According to HSE06 hybrid DFT, Sc6Se2S3 (space group C2/m) has a density of states within about 0.4 eV of the Fermi energy of 0.402 states/eV per atom.

At the GGA-PBEsol level, a neutral aluminum monovacancy (next to 8 Al, 2 Nb and 2 V) in NbVAl6 (space group P4/mmm) (32-atom cell) shows a density of states within about 0.4 eV of the Fermi energy of 0.431 states/eV per atom.

At the r2SCAN meta-GGA level, a neutral zinc monovacancy in Hf4ZnN2 (space group P21/m) (28-atom cell) shows a density of states within about 0.4 eV of the Fermi energy of 0.309 states/eV per atom.

According to HSE12s, Zr4AlC2Sb (space group P-6m2) has a density of states within about 0.4 eV of the Fermi energy of 0.344 states/eV per atom.

At the SOGGA level, In3AsSb2 (space group P1) shows a density of states within about 0.4 eV of the Fermi energy of 0.378 states/eV per atom.

At the r2SCAN+rVV10 level, a vanadium atom occupying an iridium lattice site in L12 NbIr3 (1 in 24) shows a density of states within about 0.4 eV of the Fermi energy of 0.442 states/eV per atom.

According to optB88-vdW, neutral antisite indium on the titanium sublattice in Ti2Ir2In (space group P4/mbm) (30-atom cell) has a density of states within about 0.4 eV of the Fermi energy of 0.626 states/eV per atom.

According to r2SCAN meta-GGA, a tungsten atom occupying a scandium lattice site (12-fold site) in Sc4PdIn3 (space group P4/mmm) (6.25% W) has a density of states within about 0.4 eV of the Fermi energy of 0.742 states/eV per atom.

According to GGA-PBEsol, La4Hf3 (space group I4/mmm) has a density of states within about 0.4 eV of the Fermi energy of 1.355 states/eV per atom.

According to r2SCAN meta-GGA, Pu4SeS3 (space group Pm-3m) has a density of states within about 0.4 eV of the Fermi energy of 1.165 states/eV per atom, a spin polarization near E_F of 77.73 % and a largest on-site spin moment of 5.096 μ_B.

According to HSE12s, Pb substituting for Ti in L12 TiAl3 (space group Pm-3m) (12.5% Pb) has a density of states within about 0.4 eV of the Fermi energy of 0.446 states/eV per atom.

At the GGA-PBEsol level, Mg2Ir5ZnB2 (space group P4/mbm) (remark: doubtful) shows a density of states within about 0.4 eV of the Fermi energy of 0.388 states/eV per atom.

According to DFT-LDA, neutral antisite cobalt on the copper sublattice in Co7Cu (space group Fm-3m) (32-atom cell) has a density of states within about 0.4 eV of the Fermi energy of 1.270 states/eV per atom, a spin polarization near E_F of -58.34 %, a net spin magnetic moment per cell of 45.45 μ_B and a largest on-site spin moment of 1.596 μ_B.

According to GAM, Au6Zn8Sn (space group R-3) has a density of states within about 0.4 eV of the Fermi energy of 0.261 states/eV per atom.

At the GGA-PBEsol level, Ge substituting for Si (3-fold site) in CeCoSi2 (space group Cmcm) (1 in 16) (remark: doubtful: two programs disagree under PBEsol) shows a density of states within about 0.4 eV of the Fermi energy of 1.403 states/eV per atom.

According to GGA-PBEsol, neutral antisite molybdenum on the nickel sublattice in MoPtNi4 (space group F-43m) (24-atom cell) has a density of states within about 0.4 eV of the Fermi energy of 0.968 states/eV per atom.

At the HSE06 hybrid DFT level, a cadmium atom occupying a palladium lattice site in Hf3Pd3Zn2 (space group P63/mcm) (1 in 12) shows a density of states within about 0.4 eV of the Fermi energy of 0.479 states/eV per atom.

According to r2SCAN+SOC, a lanthanum atom occupying a hafnium lattice site (12-fold site) in Hf5Te4 (space group I4/m) (1 in 15) has a density of states within about 0.4 eV of the Fermi energy of 0.583 states/eV per atom.

According to r2SCAN+SOC, Ta5VC3 (space group P3m1) has a density of states within about 0.4 eV of the Fermi energy of 0.284 states/eV per atom.

According to r2SCAN meta-GGA, Sc3SiS2 (space group Immm) has a density of states within about 0.4 eV of the Fermi energy of 0.307 states/eV per atom.

At the GGA-PBEsol level, a neutral bismuth monovacancy in Bi2Pd (space group Pa-3) (24-atom cell) shows a density of states within about 0.4 eV of the Fermi energy of 0.512 states/eV per atom.

At the AM05 level, InSb-IV (space group Cmcm) shows a density of states within about 0.4 eV of the Fermi energy of 0.349 states/eV per atom.

According to r2SCAN+rVV10, CoTeS2 (space group R-3m) has a density of states within about 0.4 eV of the Fermi energy of 0.409 states/eV per atom.

According to AM05, a bismuth atom occupying a niobium lattice site in NbSi4C5 (space group P3m1) (1 in 7) has a density of states within about 0.4 eV of the Fermi energy of 0.201 states/eV per atom.

At the BEEF-vdW level, hcp Rh shows a density of states within about 0.4 eV of the Fermi energy of 1.715 states/eV per atom.

According to GGA-PBEsol, a neutral Pd vacancy (site 2 of 3) in Pd3NiGe4 (space group Pm) (32-atom cell) has a density of states within about 0.4 eV of the Fermi energy of 0.308 states/eV per atom.

According to SG4, BaInGa2Ge (space group C2) has a density of states within about 0.4 eV of the Fermi energy of 0.381 states/eV per atom.

At the GGA-PBEsol level, neutral antisite magnesium on the zinc sublattice in Ca2Mg3Zn (space group P63/mmc) (36-atom cell) shows a density of states within about 0.4 eV of the Fermi energy of 0.601 states/eV per atom.

At the LDA (VWN) level, Pt5In2Ga (space group Pbam) shows a density of states within about 0.4 eV of the Fermi energy of 0.322 states/eV per atom.

At the HSE06 hybrid DFT level, a neutral In vacancy (site 1 of 2) in AgIn (space group P6/mmm) (36-atom cell) shows a density of states within about 0.4 eV of the Fermi energy of 0.297 states/eV per atom.

At the GGA-PBEsol level, an oxygen atom occupying a nitrogen lattice site in La2NiN2 (space group I4/mmm) (1 in 10) (remark: doubtful: the average over energy may be far from the value at the Fermi level itself, and can even change the other way) shows a density of states within about 0.4 eV of the Fermi energy of 0.310 states/eV per atom.

At the r2SCAN meta-GGA level, a neutral iron monovacancy in MoFeIr6 (space group P4/mmm) (32-atom cell) (remark: not the ground state) shows a density of states within about 0.4 eV of the Fermi energy of 0.746 states/eV per atom, a spin polarization near E_F of 13.84 %, a net spin magnetic moment per cell of 10.93 μ_B and a largest on-site spin moment of 3.329 μ_B.